r2SCAN run on Sr3Pd4Si4 (Immm) finished: free-carrier plasma frequency = 3.87 eV, vF,rms = 5.19 ×10⁵ m/s, ρλ = 18.1 ×10⁻¹⁶ Ω m², plasma frequency along the direction where it is lowest = 2.45 eV, maximum Drude plasma frequency = 4.77 eV, figure of merit ρλ along the optimal transport axis = 12.7 ×10⁻¹⁶ Ω m²
r2SCAN run on Ga2GeSe4 (Cccm, No. 66) finished: pressure derivative of the band gap = 0.7 meV/GPa, calculated band gap volume deformation potential = -0.03 eV, bulk modulus −V(∂P/∂V) = 39.6 GPa
r²SCAN+rVV10 run on TlAcGeS4 (P2_1/m, No. 11) finished: energy offset between the first and second valence bands = 0.08 eV
r2SCAN run on YAgGa (C2/m) finished: imaginary part of the interband dielectric function at 0.5 eV = 52, imaginary part of the interband dielectric function at 0.75 eV = 40, imaginary part of the interband dielectric function at 1 eV = 34, imaginary part of the interband dielectric function at 1.25 eV = 30, imaginary part of the interband dielectric function at 1.5 eV = 20, imaginary part of the interband dielectric function at 2 eV = 13